DFT results

Formula	Space group	Method	Result
Rb$_3$ScSi$_2$O$_7$	P6$_3$/mmc	r²SCAN shifted to the HSE06 gap	long-wavelength refractive index 1.69; ion-clamped dielectric constant 2.85; refractive index n (λ = 589 nm) 1.71; birefringence in the long-wavelength limit 0.006; Δn at 589 nm 0.007; Abbe's number 53
ThGeS$_4$	I4$_1$/amd	r²SCAN+rVV10 shifted to the HSE06 gap	long-wavelength refractive index 2.52; ion-clamped dielectric constant 6.36; refractive index n (λ = 589 nm) 2.75; birefringence in the long-wavelength limit 0.276; Δn at 589 nm 0.455; direct absorption edge (α = 1 μm⁻¹) 2.21 eV
ZnSn$_2$O$_5$	Cmcm	r²SCAN shifted to the HSE06 gap	long-wavelength refractive index 1.88; ion-clamped dielectric constant 3.54; refractive index n (λ = 589 nm) 1.92; birefringence in the long-wavelength limit 0.043; Δn at 589 nm 0.044; Abbe's number 29
La$_4$PdO$_7$	C2/m	r²SCAN shifted to the HSE06 gap	long-wavelength refractive index 2.16; ion-clamped dielectric constant 4.65; refractive index n (λ = 589 nm) 2.23; birefringence in the long-wavelength limit 0.179; Δn at 589 nm 0.234; direct absorption edge (α = 1 μm⁻¹) 2.57 eV
K$_2$TlNbO$_4$	Fmm2	r²SCAN shifted to the HSE06 gap	long-wavelength refractive index 1.84; ion-clamped dielectric constant 3.37; refractive index n (λ = 589 nm) 1.89; birefringence in the long-wavelength limit 0.081; Δn at 589 nm 0.097; Abbe's number 22
AgScTe$_2$	R3m	r²SCAN shifted to the HSE06 gap + spin-orbit coupling	long-wavelength refractive index 3.11; ion-clamped dielectric constant 9.66; refractive index n (λ = 589 nm) 3.87; birefringence in the long-wavelength limit 0.053; Δn at 589 nm 0.142; direct absorption edge (α = 1 μm⁻¹) 1.57 eV
Al$_3$BN$_4$	Cm	r²SCAN shifted to the HSE06 gap	long-wavelength refractive index 2.05; ion-clamped dielectric constant 4.20; refractive index n (λ = 589 nm) 2.08; birefringence in the long-wavelength limit 0.026; Δn at 589 nm 0.029; Abbe's number 44
SrMoAsO6	P312	r²SCAN+U shifted to the HSE06 gap	long-wavelength refractive index 2.06; ion-clamped dielectric constant 4.25; refractive index n (λ = 589 nm) 2.18; birefringence in the long-wavelength limit 0.156; Δn at 589 nm 0.262; direct absorption edge (α = 1 μm⁻¹) 2.38 eV
K$_2$Li$_2$P$_2$O$_7$	C2/c	r²SCAN shifted to the HSE06 gap	long-wavelength refractive index 1.54; ion-clamped dielectric constant 2.38; refractive index n (λ = 589 nm) 1.55; birefringence in the long-wavelength limit 0.024; Δn at 589 nm 0.024; Abbe's number 83
CdZnTeSe	R3m	r²SCAN+rVV10 shifted to the HSE06 gap	long-wavelength refractive index 2.69; ion-clamped dielectric constant 7.22; refractive index n (λ = 589 nm) 2.82; birefringence in the long-wavelength limit 0.034; Δn at 589 nm 0.183; direct absorption edge (α = 1 μm⁻¹) 0.85 eV
Cs2TlCd2Cl7	I4/mmm	r²SCAN+rVV10 shifted to the HSE06 gap	long-wavelength refractive index 1.80; ion-clamped dielectric constant 3.24; refractive index n (λ = 589 nm) 1.84; birefringence in the long-wavelength limit 0.005; Δn at 589 nm 0.005; Abbe's number 32
PdPt2F9	C2	r²SCAN shifted to the HSE06 gap	long-wavelength refractive index 2.68; ion-clamped dielectric constant 7.21; refractive index n (λ = 589 nm) 3.20; birefringence in the long-wavelength limit 0.433; Δn at 589 nm 2.738; direct absorption edge (α = 1 μm⁻¹) 1.11 eV